Computed values

Crystal; Space group; Method; Diffusion Monte Carlo correction to the cohesive energy [eV per atom]
SrBr₂ (strontium bromide); #136; diffusion Monte Carlo on cohesion (with LDA's fixed nodes, against r²SCAN); 0.04
SbO₅As; #15; diffusion Monte Carlo on cohesion (with LDA's fixed nodes, against r²SCAN+rVV10); 0.00
wurtzite magnesium selenide; -; diffusion Monte Carlo on cohesion (with LDA's fixed nodes, against r²SCAN); -0.03
calcite-type aluminum orthoborate; -; diffusion Monte Carlo on cohesion (with LDA's fixed nodes, against r²SCAN); -0.01
tetragonal barium carbide; #139; diffusion Monte Carlo on cohesion (with LDA's fixed nodes, against r²SCAN+rVV10); -0.11
zinc-blende beryllium telluride; -; diffusion Monte Carlo on cohesion (with LDA's fixed nodes, against r²SCAN); -0.10
LiBeP; P4/nmm; diffusion Monte Carlo on cohesion (with LDA's fixed nodes, against r²SCAN); -0.19
MgSiF6; R-3; diffusion Monte Carlo on cohesion (with LDA's fixed nodes, against r²SCAN); 0.00
Rb6Ba14P6SI14; P-3; diffusion Monte Carlo on cohesion (with LDA's fixed nodes, against r²SCAN); -0.04
TeSeO₆; #148; diffusion Monte Carlo on cohesion (with LDA's fixed nodes, against r²SCAN+rVV10); -0.38
quartz-type aluminum arsenate; -; diffusion Monte Carlo on cohesion (with LDA's fixed nodes, against r²SCAN); 0.10
rock-salt aluminum nitride; -; diffusion Monte Carlo on cohesion (with LDA's fixed nodes, against r²SCAN); -0.03